Simulation summary

## (010)-oriented monoclinic ZrO2 between two (001)-oriented TiN electrodes, Ti atom (bonded to 5 N at 2.05 to 2.16 Å; 2.1 Å from the defect's centre; in the electrode's outer plane) at an O vacancy (2.0 Å into the monoclinic ZrO2(010) from the electrode's outer plane) in a stack
r2SCAN ΔSCF results
remark: atoms' shifts narrowly missed their lab check; one small model of the interface; the stack has a lower, rebuilt form; the stack's own moments are left out
core-level Ti 2p binding-energy shift (relative to the same atom without the defect): -0.33 eV

## TiN(111)/orthorhombic Hf0.5Zr0.5O2/TiN(111) stack with 5.6 additional O atoms per nm², Ti atom (bonded to 2 N at 2.07 to 2.08 Å, 3 O at 2.11 to 2.58 Å and 1 Cl at 2.35 Å; bonded to the added Cl; in the electrode's outer plane that the polarization points towards) at Cl on N's site (0.9 Å into the electrode from the electrode's outer plane that the polarization points towards) in a stack
PBEsol ΔSCF on r2SCAN geometries results
remark: atoms' shifts narrowly missed their lab check; one small model of the interface; the oxide has a head-to-head domain wall
core-level Ti 2p binding-energy shift (relative to the same atom without the defect): -0.52 eV
initial-state part of the Ti 2p shift (relative to the same atom without the defect): -0.53 eV
final-state (screening) part of the Ti 2p shift (relative to the same atom without the defect): 0.01 eV

## rutile TiO2 (P4_2/mnm), Ag_Ti defect, charge -3, atom: Ti with 6 O at 1.85 to 2.02 Å, 2.9 Å from the defect
HSE06 ΔSCF on r2SCAN geometries results
remark: such values missed their lab check, which had only other elements
core-level Ti 2p binding-energy shift (relative to the perfect crystal): -0.68 eV